Computed values

r²SCAN-D4//ωB97X-D3(BJ) gives the gas-phase dissociative ionization e⁻ + AlHPh → AlH⁺ + Ph + 2 e⁻ (remark: not checked against measurements) a minimum energy thermochemically required for the reaction at 0 K of 10.53 eV. RPBE on rescaled PBEsol geometries gives the (775) Al surface (space group Fm-3m) (unreconstructed, vicinal to (111)) (remark: not checked against measurements) a γ_surf of 0.8 J/m2. When Al (Fm-3m) is measured, the mean surface energy is 1.14 J/m² (in ultra high vacuum or helium). ωB97M-V//ωB97X-D3(BJ) gives the gas-phase dissociative ionization e⁻ + Mo(tBu)F5 → MoF5 + tBu⁺ + 2 e⁻ (remark: not checked against measurements) a minimum energy thermochemically required for the reaction at 0 K of 7.49 eV. RPBE//r²SCAN+rVV10 predicts that the etch step (*Ge)2(*GeBr)GeBr → the surface without it + GeBr2(g) (GeBr2 leaving, with its neighbour's Br; once the site has reacted with 1 Br2) on bare Ge(100)-p(2×2) buckled-dimer surface (1.28 nm² cell) (remark: r2SCAN+rVV10 missed its lab check on desorption; for the first to leave a perfect terrace) has a net reaction energy after product desorption of 2.42 eV.